Task: estimate the SOGGA11 result for triclinic Be4SiGe3P2Sb2As4 (P1, No. 1) (remark: doubtful: it includes the strain energy of another functional's geometry).
Answer: mixing enthalpy with respect to P1 Be2Ge2PSbAs2 and P1 Be2Si2PSbAs2 -0.169 meV per atom